First-principles data

1. 4H-silicon carbide, F–P complex (F_i–P_Si), 4H polytype, charge +1, spin 1/2, on the quasi-cubic site of Si, about C1 symmetry, nucleus: Si with 4 C at 1.86 to 1.90 Å, 1.9 Å from the atom with the most spin: HSE06 (remark: this charge is never the stable one; the isotropic part lacks core polarization) isotropic hyperfine constant a(²⁹Si) 13.5 MHz, axial component b of the ²⁹Si hyperfine tensor (A∥ = a + 2b) 0.72 MHz
2. diamond cubic Si [Fd-3m], Sn on Si's site next to interstitial Ni, charge +1, spin 1/2, about Cs symmetry, nucleus: Si with 4 Si at 2.34 to 2.36 Å, 4.57 Å from the atom with the most spin, mean of 2 alike: r2SCAN on HSE06 geometries (remark: sensitive to the k-mesh; the isotropic part lacks core polarization) isotropic hyperfine constant a(²⁹Si) -5.32 MHz, axial component b of the ²⁹Si hyperfine tensor (A∥ = a + 2b) -2.86 MHz